Calculated properties

| Formula | Space group | Functional | Enthalpy of formation [eV per atom] |
|---|---|---|---|
| rhombohedral Gd2RhAl6Si4 | R-3m, No. 166 | r2SCAN | -0.52 |
| rhombohedral Sr2GaSbO6 | R-3, No. 148 | HSE06 | -2.28 |
| orthorhombic ScIrSi | Pnma, No. 62 | r2SCAN | -1.23 |
| orthorhombic Ba2ZnAs2 | Ibam, No. 72 | r2SCAN+rVV10 | -1.17 |
| monoclinic BaAs2 | Pc, No. 7 | r2SCAN | -0.98 |
| tetragonal Pb3SnTe4 | P4/mmm, No. 123 | r2SCAN+rVV10 | -0.43 |
| ZnInCl3 | P1 | r2SCAN | -1.22 |
| monoclinic TlBa2NbO6 | C2/m, No. 12 | r2SCAN | -2.60 |